N1 Sc2 (I4₁/amd, #141)
functional: r2SCAN
energy of formation: -1.43 eV per atom

In1 O4 W1 (Cmmm, #65)
functional: BEEF-vdW
remark: doubtful: it includes the strain energy of another functional's geometry
energy of formation: -1.79 eV per atom

Bi2 Ge3 O9 (P6₃/m, #176)
functional: SevenNet-0 (machine-learned potential)
energy of formation: -1.58 eV per atom

Ag1 Al4 Cu15 (P4/mmm, #123)
functional: r2SCAN
energy of formation: -0.13 eV per atom

S4 Sn3 Te2 (C2/m, #12)
functional: rVV10
energy of formation: -0.31 eV per atom

Ir3S8 (R-3)
functional: LDA
remark: doubtful: it includes the strain energy of another functional's geometry
energy of formation: -0.70 eV per atom

Ga2 Rh3 S2 (R3̄m, #166)
functional: r2SCAN
energy of formation: -0.55 eV per atom

Ba2Mg4Te5S (C2)
functional: rVV10+SOC
remark: doubtful: it includes the strain energy of another functional's geometry
energy of formation: -1.20 eV per atom

Cd1 Cl6 Rb2 Sn1 (R3̄, #148)
functional: PBEsol
energy of formation: -1.49 eV per atom

Mg2HgZnS4 (I-42m)
functional: PET-OMat-S (machine-learned potential)
energy of formation: -0.94 eV per atom

TaNb3Ni2Si4 (Cm)
functional: RPA@r2SCAN
energy of formation: -0.67 eV per atom

Ba1 O3 Zn2 (Immm, #71)
functional: MACE-MPA-0 (machine-learned potential)
energy of formation: -1.91 eV per atom

Al2 Cu3 In1 Y3 (Amm2, #38)
functional: AM05
remark: doubtful: it includes the strain energy of another functional's geometry
energy of formation: -0.44 eV per atom

O4 Sn3 Zn1 (Pm, #6)
functional: LDA
energy of formation: -1.48 eV per atom

Al1 K1 Se2 (C2/c, #15)
functional: AM05
energy of formation: -1.10 eV per atom

MgScGa (F-43m)
functional: r2SCAN
energy of formation: -0.37 eV per atom

As3 Fr8 Pd4 Sb1 (Imm2, #44)
functional: r2SCAN
energy of formation: -0.41 eV per atom

Ag2 Ba2 In1 S2 Se4 Y1 (C2/m, #12)
functional: MS0
remark: doubtful: it includes the strain energy of another functional's geometry
energy of formation: -1.36 eV per atom

Cs2CeI3Br3 (P1)
functional: PBEsol
energy of formation: -1.74 eV per atom

Cs3 F1 H2 (I4/mmm, #139)
functional: PBEsol
energy of formation: -1.03 eV per atom

Al2 Bi1 P1 (I4̄2d, #122)
functional: PBEsol
energy of formation: -0.19 eV per atom

Ba2 Bi1 Fe1 O6 (Fm3̄m, #225)
functional: PBEsol
remark: not the ground state
energy of formation: -1.96 eV per atom

MgCd2Hf3N6 (P31m)
functional: r2SCAN
energy of formation: -1.17 eV per atom

LaScCu3Ni (P3m1)
functional: r2SCAN
energy of formation: -0.24 eV per atom

Cd1 I6 Sn2 (C2/m, #12), 2D sheet, 1L
functional: rVV10
energy of formation: -0.80 eV per atom

Ge1 Ir2 Pb1 (Pmc2₁, #26)
functional: PBEsol
energy of formation: 0.10 eV per atom

Mo1 Ru6 (C2/m, #12)
functional: optB88-vdW
remark: doubtful: it includes the strain energy of another functional's geometry
energy of formation: 0.09 eV per atom

Ge2 In1 K1 O6 (C2/c, #15)
functional: MACE-MPA-0 (machine-learned potential)
energy of formation: -1.87 eV per atom

Nb3 Tl1 V2 (Cmmm, #65)
functional: PET-OMat-S (machine-learned potential)
energy of formation: 0.21 eV per atom

Si3 Sn1 (Cm, #8)
functional: PBEsol
energy of formation: 0.18 eV per atom

Cd1 S1 (P4₂/mnm, #136)
functional: PBEsol
energy of formation: -0.61 eV per atom
experiment: Cd1 S1 (α, wurtzite, P63mc): formation enthalpy -34.5 kcal/mol (298 K)

Au2 Cu2 Ni5 (Immm, #71)
functional: r2SCAN
remark: doubtful: it includes the strain energy of another functional's geometry
energy of formation: 0.08 eV per atom